Formula	Symmetry	Method	Result
tetragonal AgAuAl2Te4	I-4	r²SCAN+rVV10	√⟨u_c²⟩ of Te at 298 K 0.133 Å; square root of the mean-square displacement (MSD) of Te along an axis normal to c at 298 K 0.123 Å
VNICl3	P-1	r²SCAN+U+rVV10	root-mean-square displacement of iodine atoms along a at 298 K 0.173 Å; u_rms(I) along b at 298 K 0.129 Å; √⟨u_c²⟩ of I at 298 K 0.154 Å; root-mean-square displacement of chlorine atoms along a at 298 K 0.145 Å; u_rms(Cl) along b at 298 K 0.147 Å; √⟨u_c²⟩ of Cl at 298 K 0.159 Å
tetragonal MgPa4O10	I4/m	r2SCAN	√⟨u_c²⟩ of Mg at 298 K 0.148 Å; square root of the mean-square displacement (MSD) of Mg along an axis normal to c at 298 K 0.155 Å; √⟨u_c²⟩ of Pa at 298 K 0.055 Å; square root of the mean-square displacement (MSD) of Pa along an axis normal to c at 298 K 0.055 Å; √⟨u_c²⟩ of O at 298 K 0.085 Å; square root of the mean-square displacement (MSD) of O along an axis normal to c at 298 K 0.086 Å
CoTaTe2	P3m1	r²SCAN+rVV10	√⟨u_c²⟩ of Co at 298 K 0.085 Å; square root of the mean-square displacement (MSD) of Co along an axis normal to c at 298 K 0.071 Å; √⟨u_c²⟩ of Ta at 298 K 0.088 Å; square root of the mean-square displacement (MSD) of Ta along an axis normal to c at 298 K 0.066 Å; √⟨u_c²⟩ of Te at 298 K 0.085 Å; square root of the mean-square displacement (MSD) of Te along an axis normal to c at 298 K 0.081 Å
trigonal YMgCuP2	P3m1	r2SCAN	√⟨u_c²⟩ of Y at 298 K 0.085 Å; square root of the mean-square displacement (MSD) of Y along an axis normal to c at 298 K 0.075 Å; √⟨u_c²⟩ of Mg at 298 K 0.083 Å; square root of the mean-square displacement (MSD) of Mg along an axis normal to c at 298 K 0.098 Å; √⟨u_c²⟩ of Cu at 298 K 0.171 Å; square root of the mean-square displacement (MSD) of Cu along an axis normal to c at 298 K 0.097 Å
tetragonal Cs2KMnF6	I4/mmm	r²SCAN+U	√⟨u_c²⟩ of F at 298 K 0.146 Å; square root of the mean-square displacement (MSD) of F along an axis normal to c at 298 K 0.153 Å
Ca3In2As4	Pnnm	r²SCAN+rVV10	root-mean-square displacement of arsenic atoms along a at 298 K 0.107 Å; u_rms(As) along b at 298 K 0.091 Å; √⟨u_c²⟩ of As at 298 K 0.086 Å
tetragonal LaPS4	I41/acd	r²SCAN+rVV10	√⟨u_c²⟩ of La at 298 K 0.093 Å; square root of the mean-square displacement (MSD) of La along an axis normal to c at 298 K 0.107 Å; √⟨u_c²⟩ of P at 298 K 0.093 Å; square root of the mean-square displacement (MSD) of P along an axis normal to c at 298 K 0.103 Å; √⟨u_c²⟩ of S at 298 K 0.114 Å; square root of the mean-square displacement (MSD) of S along an axis normal to c at 298 K 0.118 Å
trigonal LiTi3S6	P-3m1	r²SCAN+rVV10	√⟨u_c²⟩ of Li at 298 K 0.123 Å; square root of the mean-square displacement (MSD) of Li along an axis normal to c at 298 K 0.142 Å; √⟨u_c²⟩ of Ti at 298 K 0.103 Å; square root of the mean-square displacement (MSD) of Ti along an axis normal to c at 298 K 0.097 Å; √⟨u_c²⟩ of S at 298 K 0.090 Å; square root of the mean-square displacement (MSD) of S along an axis normal to c at 298 K 0.084 Å
monoclinic Y2Te4O11	C2/c	r2SCAN	root-mean-square displacement of yttrium atoms along a at 298 K 0.072 Å; u_rms(Y) along b at 298 K 0.076 Å; √⟨u_c²⟩ of Y at 298 K 0.084 Å; root-mean-square displacement of tellurium atoms along a at 298 K 0.081 Å; u_rms(Te) along b at 298 K 0.082 Å; √⟨u_c²⟩ of Te at 298 K 0.080 Å
La3SbN2	Pmmn	r2SCAN	root-mean-square displacement of nitrogen atoms along a at 298 K 0.096 Å; u_rms(N) along b at 298 K 0.089 Å; √⟨u_c²⟩ of N at 298 K 0.105 Å
Mn5Ge3	P63/mcm	r2SCAN	√⟨u_c²⟩ of Mn at 298 K 0.085 Å; square root of the mean-square displacement (MSD) of Mn along an axis normal to c at 298 K 0.080 Å; √⟨u_c²⟩ of Ge at 298 K 0.084 Å; square root of the mean-square displacement (MSD) of Ge along an axis normal to c at 298 K 0.069 Å